Computed values

Calculations on the (101) face of GeCu2O4 (#121) (thickness t = 4.1 Å) with DFT (PBE) yield a surface energy of 0.5 J/m2.
With DFT (PBE), we obtain for the (11-20) surface of AuNiPdSn (P3m1) (8.0 Å film) a calculated band gap of 0.0 eV.
Calculations on a neutral S vacancy (site 3 of 4) in V2S2SeTe (#156) (supercell of 36 atoms) with PBE+D3(BJ) yield a mean outward shift of the defect site's first shell of neighbours of 0.961 Å and a largest shift of a host atom of 2.443 Å.
Calculations on a neutral Te vacancy in WMoS2Te2 (#187) (supercell of 24 atoms) with HSEsol yield a calculated gap between filled and empty levels of 0.087 eV.